First-principles data

ωB97M-V/SMD//B3LYP-D4 with no outer waters gives the [Ce(C4H5NO4)(H2O)6]⁺ cation in water (tricapped trigonal prismatic, doublet, ligand bound by 1 amine N and 2 carboxyl O; ligand, in any protonation state: iminodiacetate) (remark: a structure keeps a stray imaginary mode) an energy of the highest occupied molecular orbital of -8.633 eV, a LUMO level (possibly a diffuse orbital) of 0.313 eV, a Gibbs energy of solvation in a continuum solvent of -623.6 kJ/mol and a dipole moment (origin at the center of mass) of 33.52 D.
ωB97M-V/SMD//B3LYP-D4 with no outer waters predicts that [In(C4H4O6)(OH)(H2O)4] dissolved in water (octahedral, singlet, ligand bound by 1 carboxyl O, protonated at alcohol O ×2; ligand, in any protonation state: L-tartrate) has an energy of the highest occupied molecular orbital of -9.814 eV, a LUMO level (possibly a diffuse orbital) of 0.229 eV, a Gibbs energy of solvation in a continuum solvent of -221.9 kJ/mol and a net dipole moment of 13.35 D.
ωB97M-V/SMD//B3LYP-D4 with no outer waters gives the aqueous species GeCl2(OH)⁻ (trigonal pyramidal, S = 0) an energy of the highest occupied molecular orbital of -8.571 eV, a LUMO level (possibly a diffuse orbital) of 0.999 eV, a Gibbs energy of solvation in a continuum solvent of -211.3 kJ/mol and a dipole moment (origin at the center of mass) of 2.09 D.